Calculations on BaPb2Ta2O8 (R3m, rhombohedral) with OFR2 yield a calculated minimum direct energy gap of 3.717 eV. Calculations on Cs2H2SSe (P-1, triclinic) with WC yield a calculated minimum direct energy gap of 2.880 eV.